compound; symmetry; functional; mean interband ε2 from 800 to 2500 nm
ZnIrRh₆; C2/m; r²SCAN; 126
CaIrGa; Pnma; r²SCAN; 29
GaNbMn₂; P4/mmm; r²SCAN; 27
Pd₃Ba₂As; Pmm2; r²SCAN; 19
TiNbGe2As2; P4mm; r²SCAN; 18
CrV₄Ti; P4/mmm; r²SCAN; 41
AuNiTaTi; P4mm; r²SCAN; 24
Cu₂LaAsN; Cmcm; r²SCAN; 15
Sr2Ga7Ge; P-4m2; r²SCAN; 26
Ag₂Pd; I4/mmm; r²SCAN; 9.9
Al₃ZnLa; I4̄m2; r²SCAN; 40
Ir₂Rh₂CoCa₂B₄; Fmmm; r²SCAN; 19
Sn₄AgPd₁₅; P4/mmm; r²SCAN; 53
Nb₂YGe₂; I4/mmm; r²SCAN; 19
La2Sc2CSb2; I4/mmm; r²SCAN; 15
GaIn₅Zr₆; Immm; r²SCAN; 23